First-principles data

Crystal & Case & Theory & Energy of the highest occupied orbital at an internuclear distance of 1.5 Å [eV] & Energy of the highest occupied orbital at an internuclear distance of 1.6 Å [eV] & Energy of the highest occupied orbital at an internuclear distance of 1.8 Å [eV] & Energy of the highest occupied orbital at an internuclear distance of 2 Å [eV] & Energy of the highest occupied orbital at an internuclear distance of 2.2 Å [eV] & Energy of the highest occupied orbital at an internuclear distance of 2.4 Å [eV] \\
\hline
an isolated pair of neutral Te and Au atoms & lowest electronic state found & scalar-relativistic r²SCAN & -5.21 & -5.12 & -5.07 & -5.10 & -5.17 & -5.25 \\